Q: What does PBEsol give for Pt2W in Immm, no. 71 (uniaxial strain ∥ [100]: -2.25%) (remark: doubtful)?
A: The strain energy is 10.73 meV/atom.

Q: What does r2SCAN give for AgBiBr6Li2 in R3, no. 146 ((0001) biaxial strain, ε = +3%)?
A: The strain energy is 6.009 meV/atom and the average in-plane stress (σ_xx + σ_yy)/2 (tensile > 0) is 1.119 GPa.

Q: What does GFN1-xTB (tight binding) give for Bi3AsSe6 in R3m (+2% biaxial strain in the (0001) plane)?
A: The strain energy is 4.932 meV/atom and the average in-plane stress (σ_xx + σ_yy)/2 (tensile > 0) is 1.578 GPa.

Task: estimate the PBEsol result for Cd4STe4Zn in R3m, no. 160 ((11-20) biaxial strain, ε = -1.5%).
Answer: strain energy 3.249 meV/atom and average in-plane stress (σ_xx + σ_yy)/2 (tensile > 0) -1.122 GPa

Task: estimate the MEAM (force field) result for NiV5 in P2/m, no. 10 (+1.5% (001) biaxial strain, out-of-plane dimension fixed).
Answer: strain energy 7.227 meV/atom and average in-plane stress (σ_xx + σ_yy)/2 (tensile > 0) 5.645 GPa

Task: estimate the PBEsol result for K2SnSe3 in P-1 (-1.5% biaxial strain in the (001) plane, other dimensions held).
Answer: strain energy 1.686 meV/atom and average in-plane stress (σ_xx + σ_yy)/2 (tensile > 0) -0.573 GPa

Q: What does PET-OMAD-S (machine-learned potential) give for γ-Ge3N4 (uniaxial strain ∥ [001]: +1%)?
A: The strain energy is 0.856 meV/atom and the uniaxial stress (tension positive) is 2.734 GPa.

Q: What does r2SCAN give for Al6AsP2Sb3 in P3m1, no. 156 ((11-20) biaxial strain, ε = +1.5%)?
A: The strain energy is 4.996 meV/atom and the average in-plane stress (σ_xx + σ_yy)/2 (tensile > 0) is 2.092 GPa.

Task: estimate the PET-OMat-S (machine-learned potential) result for MgY2F8 in C2/m (+3% uniaxial strain along [010]).
Answer: strain energy 6.009 meV/atom and uniaxial stress (tension positive) 4.746 GPa

Task: estimate the SevenNet-0 (machine-learned potential) result for F6PdRu in R-3, no. 148 ((0001) biaxial strain, ε = +1%).
Answer: strain energy 0.108 meV/atom and average in-plane stress (σ_xx + σ_yy)/2 (tensile > 0) 0.124 GPa

Task: estimate the PBEsol result for AlAs4Ga2In in Amm2, no. 38 (uniaxial strain ∥ [100]: -3%).
Answer: strain energy 6.968 meV/atom and uniaxial stress (tension positive) -3.156 GPa

Q: What does PET-MAD-S 1.6 (machine-learned potential) give for Cu8NiPt in P4/m, no. 83 (+1.6% (001) biaxial strain, out-of-plane dimension fixed)?
A: The strain energy is 5.664 meV/atom and the average in-plane stress (σ_xx + σ_yy)/2 (tensile > 0) is 4.668 GPa.

Q: What does MS-B86bl give for InN2Sc in P3m1, no. 156 (uniaxial strain ∥ [1-100]: -4.5%)?
A: The strain energy is 12.32 meV/atom and the uniaxial stress (tension positive) is -5.597 GPa.

Q: What does LDA give for MgCd2S3 in P-3m1 (-1.5% biaxial strain in the (0001) plane, other dimensions held)?
A: The strain energy is 5.558 meV/atom and the average in-plane stress (σ_xx + σ_yy)/2 (tensile > 0) is -3.300 GPa.

Q: What does r2SCAN give for CdO3Sr2 in Imm2, no. 44 (+2.4% (001) biaxial strain, out-of-plane dimension fixed)?
A: The strain energy is 12.00 meV/atom and the average in-plane stress (σ_xx + σ_yy)/2 (tensile > 0) is 4.706 GPa.

Task: estimate the PET-OMat-S (machine-learned potential) result for AlIn3P3Sb in R3m, no. 160 (+1.12% shear deformation between [0001] and [11-20]).
Answer: strain energy 0.270 meV/atom and shear stress component 0.283 GPa

Q: What does r2SCAN+D4 give for Ga2SSi in I-42d, no. 122 (uniaxial strain ∥ [100]: +2%)?
A: The strain energy is 1.899 meV/atom and the uniaxial stress (tension positive) is 1.461 GPa.

Q: What does EAM (force field) give for AgAl4 in R-3m (+2% uniaxial strain along [11-20])?
A: The strain energy is 1.390 meV/atom and the uniaxial stress (tension positive) is 1.216 GPa.

Q: What does PET-OMat-S (machine-learned potential) give for Al2BiP in I-42d, no. 122 (uniaxial strain ∥ [001]: -3%)?
A: The strain energy is 3.993 meV/atom and the uniaxial stress (tension positive) is -1.646 GPa.

Task: estimate the optPBE-vdW result for O1-NiO2 (uniaxial strain ∥ [1-100]: -0.75%).
Answer: strain energy 0.581 meV/atom and uniaxial stress (tension positive) -2.222 GPa

Task: estimate the Stillinger-Weber (force field) result for CdSe2Te2Zn3 in R3m, no. 160 (uniaxial strain ∥ [11-20]: +1.5%).
Answer: strain energy 1.324 meV/atom and uniaxial stress (tension positive) 1.044 GPa

Q: What does MACE-MPA-0 (machine-learned potential) give for damiaoite (In2Pt) (+2.25% [110] uniaxial strain, lateral dimensions fixed)?
A: The strain energy is 4.149 meV/atom and the uniaxial stress (tension positive) is 2.538 GPa.

Task: estimate the PET-OMat-S (machine-learned potential) result for CoPt3 in C2/m, no. 12 ((001) biaxial strain, ε = +2.4%).
Answer: strain energy 14.88 meV/atom and average in-plane stress (σ_xx + σ_yy)/2 (tensile > 0) 6.587 GPa

Task: estimate the PET-OMAD-S (machine-learned potential) result for RuB in P-6m2 (+2% biaxial strain in the (10-10) plane).
Answer: strain energy 13.83 meV/atom and average in-plane stress (σ_xx + σ_yy)/2 (tensile > 0) 11.23 GPa